With LDA, we obtain for rhombohedral HgSiF6 (mercuric hexafluorosilicate) (R-3) an average volume per atom of 11.7 Å³/atom.